Re_2 adsorbed on the (2×1) O/W(110) surface with 0.50 ML O in triply coordinated sites, lowest-energy isomer located, incl. any surface reaction / RPBE (remark: the same calculation in r2SCAN+rVV10 missed its lab check; it reacts with the surface, and a lower structure may well be missing) / Eb/n relative to isolated adatoms (positive = attractive) 1.32 eV / excess energy per atom relative to the bulk metal 1.72 eV / average binding energy per atom of the supported cluster, free-atom reference (positive = bound) 5.32 eV
adsorbed magnesium cluster of 3 atoms on clean TiC(100), most favorable adsorption geometry found, cluster unreacted with the surface / GGA-PBEsol (remark: the same calculation in r2SCAN+rVV10 missed its lab check) / Eb/n relative to isolated adatoms (positive = attractive) 0.48 eV / dissociation energy for loss of one atom as an isolated adatom 0.72 eV / excess energy per atom relative to the bulk metal 0.26 eV / average binding energy per atom of the supported cluster, free-atom reference (positive = bound) 1.45 eV